First-principles data

We ran r2SCAN+rVV10 on a shorted MIM capacitor with a wurtzite AlN(0001) dielectric and Pt(111) electrodes (8 cation planes thick, fcc Pt strained to fit the film, abrupt single-domain model, with 1 N removed and 1 O added for each outermost cation at its top interface, polarized toward the top interface) (remark: not checked against measurements; an electrode reconstructed) and found that its out-of-plane electric field E<sub>z</sub> inside the film (negative if antiparallel to P) is -15.0 MV/cm.
We ran LDA on r2SCAN+rVV10 geometries on a wurtzite-phase Al<sub>0.67</sub>Sc<sub>0.33</sub>N (0001) layer between two grounded Ti-terminated TiN (111) contacts (8 cation planes thick, ordered alloy with zigzag chains of the rarer cation, rock-salt TiN strained to fit the film, abrupt single-domain model, with W in place of the metal of the electrode's first plane at its top interface, polarized away from the top interface) (remark: not checked against measurements; the electrode is strained by up to 5.6%; an electrode reconstructed) and found that its out-of-plane electric field E<sub>z</sub> inside the film (negative if antiparallel to P) is 4.9 MV/cm.
When an IrO<sub>2</sub>(110)/PbTiO<sub>3</sub>(001)/IrO<sub>2</sub>(110) capacitor (P4mm film, O-terminated electrodes) under short-circuit conditions (11 cation planes thick, ending in PbO, rutile IrO2 strained to fit the film, single domain) is calculated with RPBE on r2SCAN+rVV10 geometries (remark: not checked against measurements; an electrode reconstructed; an interface reacted), the out-of-plane electric field E<sub>z</sub> inside the film (negative if antiparallel to P) is -1.8 MV/cm.
We ran PBEsol on r2SCAN+rVV10 geometries on a shorted MIM capacitor with a wurtzite Al<sub>0.67</sub>Sc<sub>0.33</sub>N(0001) dielectric and Mo(110) electrodes (8 cation planes thick, ordered alloy with zigzag chains of the rarer cation, bcc Mo strained to fit the film, abrupt single-domain model, with Pt in place of the metal of the electrode's first plane at its top interface, polarized away from the top interface) (remark: not checked against measurements; an electrode reconstructed) and found that its out-of-plane electric field E<sub>z</sub> inside the film (negative if antiparallel to P) is -2.8 MV/cm.
We ran PBEsol on r2SCAN+rVV10 geometries on a polar tetragonal (P4mm) PbTiO<sub>3</sub>(001) slab between the (001) faces of two short-circuited iron electrodes (17 cation planes thick, ending in TiO2, bcc Fe strained to fit the film, abrupt single-domain model) (remark: not checked against measurements; carriers spilled into the film in r2SCAN+rVV10, so barriers and fields reflect a pinned band edge, not the interface) and found that its out-of-plane electric field E<sub>z</sub> inside the film (negative if antiparallel to P) is -1.5 MV/cm.
When a shorted capacitor of polar (Pca21) Hf0.5Zr0.5O2 (111) between Ir(111) electrodes (6 cation planes thick, ordered alloy, fcc Ir strained to fit the film, abrupt single-domain model, polarization counted from cubic fluorite, with 1/2 N added for each outermost cation at its top interface, polarized away from the top interface) is calculated with PBEsol on r2SCAN+rVV10 geometries (remark: not checked against measurements), the out-of-plane electric field E<sub>z</sub> inside the film (negative if antiparallel to P) is -3.1 MV/cm.
When an MFM capacitor at V = 0 (film: Pca21 Hf<sub>0.5</sub>Zr<sub>0.5</sub>O<sub>2</sub> (001), both electrodes: TiN (111) with Ti termination) (8 cation planes thick, ordered alloy, at -1% biaxial strain, rock-salt TiN strained to fit the film, abrupt single-domain model, polarization counted from cubic fluorite) is calculated with LDA on r2SCAN+rVV10 geometries (remark: not checked against measurements), the out-of-plane electric field E<sub>z</sub> inside the film (negative if antiparallel to P) is 0.3 MV/cm.
We ran LDA on r2SCAN+rVV10 geometries on wurtzite Al<sub>0.67</sub>Sc<sub>0.33</sub>N(0001) sandwiched between short-circuited Ru(0001) electrodes (10 cation planes thick, ordered alloy with zigzag chains of the rarer cation, hcp Ru strained to fit the film, abrupt single-domain model) (remark: not checked against measurements) and found that its out-of-plane electric field E<sub>z</sub> inside the film (negative if antiparallel to P) is 1.4 MV/cm.
We ran r2SCAN+rVV10 on a polar tetragonal (P4mm) BaTiO<sub>3</sub>(001) slab between the (001) faces of two short-circuited aluminum electrodes (16 cation planes thick, ending in TiO2 below and BaO above, fcc Al strained to fit the film, started as one domain, polarized toward the top interface, polarity named as it started) (remark: not checked against measurements; the film split into two opposed domains, so its polarization and field are only means; an electrode reconstructed; carriers spilled into the film in r2SCAN+rVV10, so barriers and fields reflect a pinned band edge, not the interface; rough, as the potential in the film isn't linear) and found that its out-of-plane electric field E<sub>z</sub> inside the film (negative if antiparallel to P) is -1.3 MV/cm.
We ran LDA on r2SCAN+rVV10 geometries on a zero-bias MIM junction of FE ZrO<sub>2</sub>(001) (Pca2_1) with W(110) on both sides (8 cation planes thick, bcc W strained to fit the film, abrupt single-domain model, polarization counted from cubic fluorite, with 1/2 O removed and 1/2 N added for each outermost cation at its top interface, polarized toward the top interface) (remark: not checked against measurements) and found that its out-of-plane electric field E<sub>z</sub> inside the film (negative if antiparallel to P) is -1.0 MV/cm.
When a shorted capacitor of wurtzite Al0.86Sc0.14N (0001) between N-ended NbN(111) electrodes (8 cation planes thick, ordered alloy with zigzag chains of the rarer cation, rock-salt NbN strained to fit the film, single domain) is calculated with LDA on r2SCAN+rVV10 geometries (remark: not checked against measurements; an electrode reconstructed; an interface reacted), the out-of-plane electric field E<sub>z</sub> inside the film (negative if antiparallel to P) is -3.2 MV/cm.
We ran TASK on r2SCAN+rVV10 geometries on an MFM capacitor at V = 0 (film: Pca21 Hf<sub>0.5</sub>Zr<sub>0.5</sub>O<sub>2</sub> (001), both electrodes: RuO<sub>2</sub> (100) with O termination) (8 cation planes thick, ordered alloy, rutile RuO2 strained to fit the film, abrupt single-domain model, polarization counted from cubic fluorite, with 1/2 O added for each outermost cation at its top interface, polarized toward the top interface) (remark: not checked against measurements) and found that its out-of-plane electric field E<sub>z</sub> inside the film (negative if antiparallel to P) is 2.8 MV/cm.
When a shorted MIM capacitor with a wurtzite Al<sub>0.67</sub>Sc<sub>0.33</sub>N(0001) dielectric and Pd(110) electrodes (8 cation planes thick, ordered alloy with zigzag chains of the rarer cation, fcc Pd strained to fit the film, abrupt single-domain model) is calculated with RPBE on r2SCAN+rVV10 geometries (remark: not checked against measurements; the electrode is strained by up to 5.6%; an electrode reconstructed), the out-of-plane electric field E<sub>z</sub> inside the film (negative if antiparallel to P) is -4.2 MV/cm.
When a shorted ferroelectric capacitor with P4mm KNbO<sub>3</sub>(001) meeting the terminal Rh plane of RhAl(001) at both interfaces (16 cation planes thick, ending in NbO2 below and KO above, CsCl-type RhAl strained to fit the film, abrupt single-domain model, polarized toward the top interface) is calculated with r2SCAN+rVV10 (remark: not checked against measurements; the electrode is strained by up to 5.6%; sensitive to the k-mesh; carriers spilled into the film in r2SCAN+rVV10, so barriers and fields reflect a pinned band edge, not the interface), the out-of-plane electric field E<sub>z</sub> inside the film (negative if antiparallel to P) is -0.7 MV/cm.
When a shorted capacitor of polar (Pca21) ZrO2 (001) between Ni-ended NiSi2(001) electrodes (8 cation planes thick, fluorite-type NiSi2 strained to fit the film, abrupt single-domain model, polarization counted from cubic fluorite) is calculated with RPBE on r2SCAN+rVV10 geometries (remark: not checked against measurements; the electrode is strained by up to 5.8%), the out-of-plane electric field E<sub>z</sub> inside the film (negative if antiparallel to P) is 3.3 MV/cm.
When a zero-bias MIM junction of FE HfO<sub>2</sub>(001) (Pca2_1) with Mo(110) on both sides (8 cation planes thick, bcc Mo strained to fit the film, abrupt single-domain model, polarization counted from cubic fluorite, with 1/2 O removed and 1/2 N added for each outermost cation at its top interface, polarized away from the top interface) is calculated with r2SCAN+rVV10 (remark: not checked against measurements), the out-of-plane electric field E<sub>z</sub> inside the film (negative if antiparallel to P) is 1.6 MV/cm.
When a shorted capacitor of polar (Pca21) Hf0.5Zr0.5O2 (001) between W(110) electrodes (8 cation planes thick, ordered alloy, bcc W strained to fit the film, abrupt single-domain model, polarization counted from cubic fluorite, with Y in place of all the outermost cations and 1/2 O removed for each outermost cation at its top interface, polarized toward the top interface) is calculated with RPBE on r2SCAN+rVV10 geometries (remark: not checked against measurements), the out-of-plane electric field E<sub>z</sub> inside the film (negative if antiparallel to P) is -1.7 MV/cm.
When a shorted ferroelectric capacitor with P4mm BaTiO<sub>3</sub>(001) meeting the terminal Co plane of CoAl(001) at both interfaces (17 cation planes thick, ending in TiO2, CsCl-type CoAl strained to fit the film, abrupt single-domain model) is calculated with PBEsol in Quantum ESPRESSO on r2SCAN+rVV10 geometries (remark: not checked against measurements; carriers spilled into the film in r2SCAN+rVV10, so barriers and fields reflect a pinned band edge, not the interface), the out-of-plane electric field E<sub>z</sub> inside the film (negative if antiparallel to P) is -1.9 MV/cm.
We ran LDA on r2SCAN+rVV10 geometries on an MFM capacitor at V = 0 (film: Pca21 ZrO<sub>2</sub> (001), both electrodes: TiN (111) with Ti termination) (8 cation planes thick, rock-salt TiN strained to fit the film, abrupt single-domain model, polarization counted from cubic fluorite, with 1/2 F added for each outermost cation at its top interface, polarized away from the top interface) (remark: not checked against measurements; a band edge is near the Fermi level in r2SCAN+rVV10, so carriers may spill into the film) and found that its out-of-plane electric field E<sub>z</sub> inside the film (negative if antiparallel to P) is -2.0 MV/cm.
We ran PBEsol on r2SCAN+rVV10 geometries on a zero-bias MIM junction of FE ZrO<sub>2</sub>(001) (Pca2_1) with Mo(110) on both sides (8 cation planes thick, bcc Mo strained to fit the film, abrupt single-domain model, polarization counted from cubic fluorite, with 1/2 F added for each outermost cation at its top interface, polarized toward the top interface) (remark: not checked against measurements) and found that its out-of-plane electric field E<sub>z</sub> inside the film (negative if antiparallel to P) is 0.8 MV/cm.
When a wurtzite-phase ZnO (0001) layer between two grounded C-terminated TiC (111) contacts (8 cation planes thick, rock-salt TiC strained to fit the film, abrupt single-domain model) is calculated with RPBE on r2SCAN+rVV10 geometries (remark: not checked against measurements; the electrode is strained by up to 5.7%; an electrode reconstructed; sensitive to the k-mesh; a band edge is near the Fermi level in r2SCAN+rVV10, so carriers may spill into the film), the out-of-plane electric field E<sub>z</sub> inside the film (negative if antiparallel to P) is 4.5 MV/cm.
We ran PBEsol on r2SCAN+rVV10 geometries on an MFM capacitor at V = 0 (film: Pca21 HfO<sub>2</sub> (001), both electrodes: MoN (0001) with Mo termination) (8 cation planes thick, NiAs-type MoN strained to fit the film, abrupt single-domain model, polarization counted from cubic fluorite) (remark: not checked against measurements; the electrode is strained by up to 5.7%) and found that its out-of-plane electric field E<sub>z</sub> inside the film (negative if antiparallel to P) is 3.5 MV/cm.
When a wurtzite-phase Zn<sub>0.67</sub>Mg<sub>0.33</sub>O (0001) layer between two grounded Al-terminated RuAl (001) contacts (8 cation planes thick, ordered alloy with zigzag chains of the rarer cation, CsCl-type RuAl strained to fit the film, abrupt single-domain model) is calculated with RPBE on r2SCAN+rVV10 geometries (remark: not checked against measurements; the electrode is strained by up to 5.9%; sensitive to the k-mesh; carriers spilled into the film in r2SCAN+rVV10, so barriers and fields reflect a pinned band edge, not the interface), the out-of-plane electric field E<sub>z</sub> inside the film (negative if antiparallel to P) is -1.8 MV/cm.
We ran r2SCAN+rVV10 on an IrO<sub>2</sub>(101)/PbZr<sub>0.5</sub>Ti<sub>0.5</sub>O<sub>3</sub>(001)/IrO<sub>2</sub>(101) capacitor (P4mm film, O-terminated electrodes) under short-circuit conditions (11 cation planes thick, ending in PbO, ordered alloy, rutile IrO2 strained to fit the film, single domain) (remark: not checked against measurements; the electrode is strained by up to 5.9%; an interface reacted) and found that its out-of-plane electric field E<sub>z</sub> inside the film (negative if antiparallel to P) is -2.2 MV/cm.